First-principles data

Q: What does r2SCAN on HSE06 geometries give for nitrogen at the oxygen position next to hydrogen in an interstitial position in theta-alumina [C2/m] (charge +1, spin 1/2, on the O site with 3 Al at a mean 1.79 Å, about C1 symmetry, nucleus: O with 3 Al at 1.75 to 1.87 Å, 2.9 Å from the atom with the most spin) (remark: this charge is never the stable one)?
A: The ¹⁷O C_Q is 3.51 MHz and the atomic spin population (Voronoi partitioning) is 0.024 electrons.

Task: estimate the PBEsol on HSE06 geometries result for scandium at the hafnium position next to lithium in an interstitial position in monoclinic hafnium oxide [P21/c] (charge +1, spin 1/2, about C1 symmetry, nucleus: O with 3 Hf at 2.03 to 2.18 Å, 2.79 Å from the atom with the most spin) (remark: the sign means little, as η is near 1).
Answer: ¹⁷O C_Q 1.00 MHz

Q: What does r2SCAN on HSE06 geometries give for hafnium at the zirconium position next to nitrogen at the oxygen position in monoclinic zirconia (charge +2, spin 1/2, on the O site with 3 Zr at a mean 2.09 Å, about C1 symmetry, nucleus: O with 1 N at 1.38 Å and 3 Zr at 2.29 to 2.31 Å, 1.38 Å from the atom with the most spin)?
A: The ¹⁷O C_Q is -11.5 MHz and the atomic spin population (Voronoi partitioning) is 0.128 electrons.